DFT results

anti-Ruddlesden-Popper Sr₄Sb₂O (space group #139), (100)-oriented surface, 9.9 Å thick film by PBEsol => mean NN distance 2.814 angstrom, extent of the slab's atomic coordinates along the surface normal 7.828 angstrom, smallest interatomic separation 2.454 angstrom
CaLi2 (space group I4/mmm), (100) surface, 5.7 Å film by PBEsol => mean NN distance 3.215 angstrom, extent of the slab's atomic coordinates along the surface normal 4.088 angstrom, smallest interatomic separation 3.104 angstrom
hexagonal LiGaGe (space group #186), (112̄0)-oriented surface, 10.5 Å thick film by PBEsol => mean NN distance 2.578 angstrom, extent of the slab's atomic coordinates along the surface normal 8.832 angstrom, smallest interatomic separation 2.489 angstrom
hexagonal TaV₂Nb₃N₆ (space group #189), (101̄0)-oriented surface, 13.0 Å thick film by PBE => mean NN distance 2.105 angstrom, extent of the slab's atomic coordinates along the surface normal 11.54 angstrom, smallest interatomic separation 1.944 angstrom
monoclinic IrCo₂ (space group #15), (001)-oriented surface, 6.3 Å thick film by PBE => mean NN distance 2.520 angstrom, extent of the slab's atomic coordinates along the surface normal 4.122 angstrom, smallest interatomic separation 2.503 angstrom
orthorhombic WVO₄ (space group #65), (100)-oriented surface, 13.3 Å thick film by PBE => mean NN distance 1.903 angstrom, extent of the slab's atomic coordinates along the surface normal 12.79 angstrom, smallest interatomic separation 1.766 angstrom
ScAlN2 (space group R-3m), (11-20) surface, 7.6 Å film by PBEsol => mean NN distance 2.034 angstrom, extent of the slab's atomic coordinates along the surface normal 6.218 angstrom, smallest interatomic separation 1.933 angstrom
Ta₂TeS₃, isolated sheet by PBEsol => mean NN distance 2.502 angstrom, z_max − z_min of the atomic positions 4.023 angstrom, a 6.693 angstrom, lattice parameter b 11.65 angstrom, average distance between S and its 3 nearest neighbours 2.452 angstrom, average distance between Te and its 3 nearest neighbours 2.801 angstrom
epsilon-FeSi-type NiSi, (001)-oriented surface, 8.9 Å thick film by PBEsol => mean NN distance 2.308 angstrom, extent of the slab's atomic coordinates along the surface normal 7.632 angstrom, smallest interatomic separation 2.252 angstrom
orthorhombic TiGeSi (space group #43), (100)-oriented surface, 4.9 Å thick film by PBEsol => mean NN distance 2.353 angstrom, extent of the slab's atomic coordinates along the surface normal 3.252 angstrom, smallest interatomic separation 2.286 angstrom
orthorhombic Sb₂Se₃, isolated sheet, layer number N = 1 by rev-vdW-DF2 => mean NN distance 2.726 angstrom, z_max − z_min of the atomic positions 6.250 angstrom, a 4.012 angstrom, lattice parameter b 9.840 angstrom
monoclinic TiIrSi₂ (space group #11), (010)-oriented surface, 6.0 Å thick film by PBEsol => mean NN distance 2.410 angstrom, extent of the slab's atomic coordinates along the surface normal 4.338 angstrom, smallest interatomic separation 2.265 angstrom
hexagonal TiAl (space group #187), (112̄0)-oriented surface, 7.2 Å thick film by PBE => mean NN distance 2.747 angstrom, extent of the slab's atomic coordinates along the surface normal 5.556 angstrom, smallest interatomic separation 2.707 angstrom
Pd (space group Fm-3m), (111) surface, 8.9 Å film by PBEsol => mean NN distance 2.734 angstrom, extent of the slab's atomic coordinates along the surface normal 6.698 angstrom, smallest interatomic separation 2.728 angstrom
2H-SnS₂, isolated sheet, 3 monolayers by PBE+D3(BJ) => mean NN distance 2.583 angstrom, z_max − z_min of the atomic positions 14.62 angstrom, mean interlayer spacing ⟨d⟩ 5.828 angstrom
tetragonal VWGe₂Si₂ (space group #123), (110)-oriented surface, 4.6 Å thick film by r2SCAN => mean NN distance 2.520 angstrom, extent of the slab's atomic coordinates along the surface normal 2.928 angstrom, smallest interatomic separation 2.484 angstrom
LuTaO4 (space group P2/c), (001) surface, 10.5 Å film by PBE => mean NN distance 1.941 angstrom, extent of the slab's atomic coordinates along the surface normal 9.592 angstrom, smallest interatomic separation 1.828 angstrom
rock-salt ZrN (space group #225), (001)-oriented surface, 11.5 Å thick film by PBE => mean NN distance 2.250 angstrom, extent of the slab's atomic coordinates along the surface normal 9.304 angstrom, smallest interatomic separation 2.179 angstrom
trigonal InGaN₂ (space group #156), (112̄0)-oriented surface, 6.7 Å thick film by PBEsol => mean NN distance 1.942 angstrom, extent of the slab's atomic coordinates along the surface normal 5.347 angstrom, smallest interatomic separation 1.849 angstrom
orthorhombic PtZnGa₈ (space group #21), (010)-oriented surface, 11.5 Å thick film by PBE => mean NN distance 2.570 angstrom, extent of the slab's atomic coordinates along the surface normal 8.727 angstrom, smallest interatomic separation 2.553 angstrom
tetragonal CaCo₂As₂ (space group #139), (101)-oriented surface, 7.5 Å thick film by PBE => mean NN distance 2.404 angstrom, extent of the slab's atomic coordinates along the surface normal 6.558 angstrom, smallest interatomic separation 2.228 angstrom
TiTaO4 (space group I-4m2), (100) surface, 7.9 Å film by PBE => mean NN distance 1.914 angstrom, extent of the slab's atomic coordinates along the surface normal 6.308 angstrom, smallest interatomic separation 1.852 angstrom
tetragonal HfO₂ (space group #137), (100)-oriented surface, 3.5 Å thick film by r2SCAN => mean NN distance 1.977 angstrom, extent of the slab's atomic coordinates along the surface normal 1.870 angstrom, smallest interatomic separation 1.977 angstrom
B2 MgLi, (110)-oriented surface, 4.8 Å thick film by PBEsol => mean NN distance 3.034 angstrom, extent of the slab's atomic coordinates along the surface normal 3.420 angstrom, smallest interatomic separation 3.005 angstrom
Ti3NbN4 (space group I4/mmm), (100) surface, 4.3 Å film by PBE => mean NN distance 2.084 angstrom, extent of the slab's atomic coordinates along the surface normal 2.426 angstrom, smallest interatomic separation 2.069 angstrom
tetragonal KNi₂Se₂ (space group #139), (100)-oriented surface, 7.8 Å thick film by PBEsol => mean NN distance 2.499 angstrom, extent of the slab's atomic coordinates along the surface normal 6.243 angstrom, smallest interatomic separation 2.233 angstrom
orthorhombic FeCoB (space group #69), (110)-oriented surface, 5.3 Å thick film by PBEsol => mean NN distance 2.029 angstrom, extent of the slab's atomic coordinates along the surface normal 4.629 angstrom, smallest interatomic separation 1.961 angstrom
LaCoO3 (space group R-3c), (11-20) surface, 10.8 Å film by PBEsol => mean NN distance 1.973 angstrom, extent of the slab's atomic coordinates along the surface normal 10.09 angstrom, smallest interatomic separation 1.811 angstrom
monoclinic Mg₅ZnO₆ (space group #12), (100)-oriented surface, 9.0 Å thick film by PBE => mean NN distance 2.048 angstrom, extent of the slab's atomic coordinates along the surface normal 7.562 angstrom, smallest interatomic separation 2.011 angstrom
rhombohedral Bi₂SSeTe (space group #160), isolated sheet, 2 monolayers by PBE+D3(BJ) => mean NN distance 2.940 angstrom, z_max − z_min of the atomic positions 16.57 angstrom, mean interlayer spacing ⟨d⟩ 9.625 angstrom
tetragonal SiS₂, (110)-oriented surface, 9.5 Å thick film by LDA => mean NN distance 2.074 angstrom, extent of the slab's atomic coordinates along the surface normal 8.810 angstrom, smallest interatomic separation 1.940 angstrom
monoclinic InGaS₃ (space group #8), (010)-oriented surface, 3.8 Å thick film by PBE => mean NN distance 2.270 angstrom, extent of the slab's atomic coordinates along the surface normal 2.632 angstrom, smallest interatomic separation 2.229 angstrom